compound	symmetry	theory	formation energy [eV per atom]
URh5Al2	I4/mmm	DFT-PBEsol	-0.8
VBaNaF₆	P312, no. 149	DFT-PBEsol	-3.2